DFT results

- rhombohedral AlSm₃O₆ (R3̄, no. 148): r2SCAN+rVV10 (remark: 4f moments left out) net spin moment 0.0 Bohr magnetons per atom
- CaNi2O5 (P-1): r2SCAN+U+rVV10 net spin moment 0.0 Bohr magnetons per atom
- tetragonal RhMg₂LiF₈ (P4̄2₁m, no. 113): r2SCAN net spin moment 0.0 Bohr magnetons per atom
- triclinic TaSc₇Bi₇AcSr₁₆O₄₈ (P1̄, no. 2): HSE06 net spin moment 0.0 Bohr magnetons per atom
- monoclinic AgCa₃Si₃ (C2/m, no. 12): r2SCAN net spin moment 0.0 Bohr magnetons per atom
- tetragonal TiBe₂Sr₄BaN₆ (P4/nmm, no. 129): PBEsol net spin moment 0.0 Bohr magnetons per atom
- monoclinic PtNiCuTe₃ (C2/m, no. 12): r2SCAN+rVV10 net spin moment 0.0 Bohr magnetons per atom
- triclinic MgAl₆TcSi₁₆O₄₈ (P1, no. 1): r2SCAN+rVV10 (remark: the magnetic order is undecided) net spin moment 0.0 Bohr magnetons per atom
- rhombohedral Al₃Ni₄Si₅ (R3m, no. 160): OFR2 net spin moment 0.0 Bohr magnetons per atom
- hexagonal HfTe (P6̄m2, no. 187): r2SCAN net spin moment 0.0 Bohr magnetons per atom
- tetragonal AlLiSi₂P₄ (I4̄, no. 82): r2SCAN+rVV10 net spin moment 0.0 Bohr magnetons per atom
- LiAl7O2N6 (P2/m): PBEsol net spin moment 0.0 Bohr magnetons per atom